Simulation summary

| crystal | space group | system | method | remark | result | experiment |
|---|---|---|---|---|---|---|
| Au2 Be1 O4 | P4/nmm, No. 129 | - | DD-r2SCANH with spin-orbit coupling | - | excess of the least direct gap over the band gap by DD-r2SCANH 0.14 eV | - |
| Cs1 N36 Nb6 Si18 W3 | P-6m2, No. 187 | - | r²SCAN | - | formation energy -1.15 eV per atom | - |
| wurtz-stannite Ag₂CdGeS₄ | - | - | r2SCANh | - | computed band gap 1.74 eV | Ag2CdGeS4 (orthorhombic): band gap 2.32 eV |
| Mo1 Sc1 W2 | P4/nmm, No. 129 | - | r²SCAN | - | volume 17.7 Å³ per atom | - |
| Ge1 Ni6 Pt1 | P4/mmm, No. 123 | - | r²SCAN | - | net magnetic moment 0.42 μB per atom | - |
| V5B6 | I41/amd | (112) surface | r²SCAN | - | surface energy 3.35 J/m² | - |
| Ba1 Cu2 O4 | I4₁/a, No. 88 | - | HSE | - | computed band gap 2.26 eV | - |
| Li2 Mg1 Nb4 O8 | P2/m, No. 10 | (001) surface plane | r²SCAN | - | surface energy 1.12 J/m² | - |
| Ni3 Si4 Zr2 | Cmce, No. 64 | - | r²SCAN | - | density 6.43 g/cm³; energy above competing phases 10 meV/atom; cohesive energy 5.69 eV/atom; states at Fermi level 0.35 per eV per atom | - |
| O32 Ru1 Sn8 Zn15 | C2/m, No. 12 | - | r2SCANh | - | density 6.54 g/cm³; energy above competing phases 39 meV/atom | - |
| Re1 Rh3 W2 | P2/m, No. 10 | - | r²SCAN | - | volume 14.4 Å³ per atom | - |
| BiAl(BO3)2 | R-3 | - | r²SCAN | - | volume 10.2 Å³ per atom | - |
| Nb7 O32 Si1 Sn1 V7 | P1, No. 1 | - | r2SCAN+U | - | formation energy -2.72 eV per atom | - |
| B66 Ba13 | P4/mmm, No. 123 | - | r2SCAN+rVV10 | - | formation energy -0.49 eV per atom | - |
| Cu27Se16 | P2 | (101) surface | r²SCAN | - | surface energy 0.31 J/m² | - |
| B5 V2 | Fmmm, No. 69 | no spin | r²SCAN | - | volume 7.7 Å³ per atom | - |
| Ba1 Be1 O2 | Cmce, No. 64 | - | G0W0 from r2SCAN | - | computed band gap by G0W0 6.44 eV | - |
| calcium-ferrite-type CaCr₂O₄ | - | - | r2SCAN+U | - | shear modulus 115 GPa; Young's modulus 288 GPa | - |
| As1 I1 Zn2 | I-42d, No. 122 | - | r²SCAN | - | volume 27.4 Å³ per atom | - |
| Be1 Ga2 Te4 | I-4, No. 82 | (110) surface plane | r2SCAN+rVV10 | may be polar | surface energy 0.58 J/m² | - |
| C31 F96 P2 S15 | P1, No. 1 | - | r2SCAN+rVV10 | - | density 2.44 g/cm³; energy above competing phases 567 meV/atom | - |
| Bi2 S2 Se1 | R-3m, No. 166 | - | r2SCAN+rVV10 | - | formation energy -0.41 eV per atom | - |
| Ce1 Li1 O3 Rb1 | Cmcm, No. 63 | - | HSE | - | computed band gap 4.25 eV | - |
| B2 Co5 Si1 | I4/mcm, No. 140 | - | r²SCAN | the magnetic order is undecided | largest atomic moment 1.25 μB; magnetisation 0.86 T; size of the spin polarisation at Fermi level 3 %; lead of parallel spins over the best other order 2 meV per magnetic atom | - |